Calculated properties

* Zr segregant at the Σ11 (113)[1-10] STGB in fcc Cu, substituting for Cu 1.2 Å from the boundary plane, one solute atom per 0.85 nm²: r²SCAN (remark: this method missed its lab check) E_seg relative to a substitutional site in bulk Cu (negative if bound) -0.29 eV